DFT results

Compound & Symmetry & System & Theory & Static dielectric constant & lab value \\
\hline
ZnCd$_2$F$_6$ & P-3m1 & - & r2SCAN meta-GGA & 25.8 & - \\
NiAs-type MgTe & - & (0001)-plane biaxial strain: +0.5% & DFT (PBEsol) & 19.4 & unstrained MgTe (β, wurtzite, P63mc): static permittivity 6.1 \\
Rb3NbSeTe3 & R3m & - & r2SCAN meta-GGA & 8.4 & - \\
AlKS$_2$ & I-42d & - & r2SCAN meta-GGA & 8.0 & - \\